Simulation summary

When P trapped at a vacancy of Al in cubic cobalt aluminide in Pm-3m, no. 221 is calculated with r2SCAN+rVV10 on rescaled r2SCAN geometries (remark: not checked against measurements; run without spin, though r2SCAN would give the crystal moments; the small cell strains the interstitial, raising its energy), the log10 of the vacancies per host atom needed to trap half of the P (100 °C) is -116.8, the log10 of the vacancies per host atom needed to trap half of the P (400 °C) is -64.6 and the log10 of the vacancies per host atom needed to trap half of the P (800 °C) is -40.4.